Calculated properties

Calculations on a (001) film of ZnPt (about 7 Å thick, with Cd for the outermost Pt) with PBE (remark: doubtful) yield a density of states within about 0.2 eV of the Fermi level of 0.484 states/eV per atom.

Calculations on Sn2CGe (R3m, no. 160) with WC yield a density of states within about 0.2 eV of the Fermi level of 0.184 states/eV per atom.

Calculations on WIrO4 (Cmmm) with BLYP yield a density of states within about 0.2 eV of the Fermi level of 0.282 states/eV per atom.

With PBEsol, we obtain for the (010) surface of RuWP2 (Pmn21, no. 31) (film 11.6 angstroms in thickness) a density of states within about 0.2 eV of the Fermi level of 0.642 states/eV per atom.

Calculations on the (001) surface of NiRuGeSi (P21/m, no. 11) (film 19.4 angstroms in thickness) with optB86b-vdW yield a density of states within about 0.2 eV of the Fermi level of 0.389 states/eV per atom.

With PBE, we obtain for the (110) surface of rock-salt InN (Fm-3m) (8.2 Å film) a density of states within about 0.2 eV of the Fermi level of 0.286 states/eV per atom.

With LDA, we obtain for a slab cut parallel to the (110) plane of Fe (with a thickness of about 11 Å) (remark: doubtful) a density of states within about 0.2 eV of the Fermi level of 1.812 states/eV per atom.

With PBE, we obtain for the (10-10) surface of NbTiC2 (R-3m, no. 166) (film 3.6 angstroms in thickness) a density of states within about 0.2 eV of the Fermi level of 0.385 states/eV per atom.

Calculations on the (110) surface of WGeSi (I4mm, no. 107) (film 11.5 angstroms in thickness) with LDA yield a density of states within about 0.2 eV of the Fermi level of 0.603 states/eV per atom.

Calculations on NiFeB2 (Amm2, no. 38) with PBEsol yield a density of states within about 0.2 eV of the Fermi level of 0.457 states/eV per atom, a mean Fermi velocity of 2.972 10⁵ m/s, a spin polarisation near the Fermi level of 5.28 % and a largest spin moment on one atom of 0.930 μB.

Calculations on the (110) surface of AlZnMn2 (P4/mmm, no. 123) (film 5.8 angstroms in thickness) with PBEsol yield a density of states within about 0.2 eV of the Fermi level of 0.750 states/eV per atom, a spin polarisation near the Fermi level of -22.92 % and a largest spin moment on one atom of 3.490 μB.

Calculations on a slab cut parallel to the (111) plane of AlSc3 (with a thickness of about 10 Å) with PBE yield a density of states within about 0.2 eV of the Fermi level of 1.532 states/eV per atom.

With PBEsol, we obtain for the (110) surface of Al (Fm-3m) (8.5 Å film) a density of states within about 0.2 eV of the Fermi level of 0.542 states/eV per atom.

Calculations on Heusler InCu2Sc (Fm-3m, no. 225) with WC yield a density of states within about 0.2 eV of the Fermi level of 0.374 states/eV per atom and a mean Fermi velocity of 6.060 10⁵ m/s.

With PBEsol, we obtain for the (11-20) surface of BaZrPI (R3m) (8.1 Å film) a density of states within about 0.2 eV of the Fermi level of 0.675 states/eV per atom.

With RPBE, we obtain for the (001) surface of simple cubic Ge (film 8.1 angstroms in thickness) a density of states within about 0.2 eV of the Fermi level of 0.626 states/eV per atom.

With PBE, we obtain for the (001) surface of TiSi2-type TiGe2 (film 4.4 angstroms in thickness) a density of states within about 0.2 eV of the Fermi level of 0.620 states/eV per atom.

Calculations on the (010) surface of Al2CuMg (Cmcm, no. 63) (film 13.8 angstroms in thickness) with PBEsol (remark: doubtful) yield a density of states within about 0.2 eV of the Fermi level of 0.371 states/eV per atom.

Calculations on the (100) surface of epsilon-SnAg3 (film 4.8 angstroms in thickness) with LDA yield a density of states within about 0.2 eV of the Fermi level of 0.470 states/eV per atom.

With PBEsol, we obtain for the (110) surface of Ru2NbTi (Fm-3m, no. 225) (film 6.6 angstroms in thickness) (remark: doubtful) a density of states within about 0.2 eV of the Fermi level of 0.684 states/eV per atom.

Calculations on the (11-20) surface of NbZrHfN3 (P3m1, no. 156) (film 9.6 angstroms in thickness) with PBE yield a density of states within about 0.2 eV of the Fermi level of 0.426 states/eV per atom.

Calculations on the (001) surface of orthorhombic PtSi (film 14.8 angstroms in thickness) with PBEsol yield a density of states within about 0.2 eV of the Fermi level of 0.349 states/eV per atom.

With PBEsol, we obtain for AlCuNiAg (P4mm, no. 99) a density of states within about 0.2 eV of the Fermi level of 0.386 states/eV per atom and a mean Fermi velocity of 6.977 10⁵ m/s.

With WC, we obtain for the (111) surface of Ni3Cu (Pm-3m, no. 221) (film 10.1 angstroms in thickness) (remark: doubtful) a density of states within about 0.2 eV of the Fermi level of 1.404 states/eV per atom and a spin polarisation near the Fermi level of -66.62 %.

With r2SCAN, we obtain for the (110) surface of ZnAgPt2 (P4/mmm, no. 123) (film 4.0 angstroms in thickness) (remark: doubtful) a density of states within about 0.2 eV of the Fermi level of 0.557 states/eV per atom.

Calculations on the (110) surface of Na2CdPb (F-43m) (5.3 Å film) with PBEsol yield a density of states within about 0.2 eV of the Fermi level of 0.222 states/eV per atom.

Calculations on TaMoS4 (Pm) with r²SCAN+rVV10 yield a density of states within about 0.2 eV of the Fermi level of 0.402 states/eV per atom.

Calculations on the (110) surface of PtLaGe (I41md, no. 109) (film 7.6 angstroms in thickness) with PBE yield a density of states within about 0.2 eV of the Fermi level of 0.736 states/eV per atom.

With vdW-DF-C09, we obtain for the (100) surface of FeLaSi (P4/nmm, no. 129) (film 10.1 angstroms in thickness) a density of states within about 0.2 eV of the Fermi level of 1.262 states/eV per atom.

With PBE+SOC, we obtain for a slab cut parallel to the (110) plane of Cs (roughly 8 Å in thickness, outermost Cs sites occupied by Ba) a density of states within about 0.2 eV of the Fermi level of 1.045 states/eV per atom.

Calculations on CuCoFe2 (Pmmm, no. 47) with PBE yield a density of states within about 0.2 eV of the Fermi level of 0.889 states/eV per atom, a mean Fermi velocity of 2.962 10⁵ m/s, a spin polarisation near the Fermi level of -58.25 % and a largest spin moment on one atom of 2.588 μB.

Calculations on a slab cut parallel to the (100) plane of VO2 (roughly 11 Å in thickness, outermost O sites occupied by Se) with LDA yield a density of states within about 0.2 eV of the Fermi level of 0.485 states/eV per atom, a spin polarisation near the Fermi level of 77.62 % and a largest spin moment on one atom of 1.421 μB.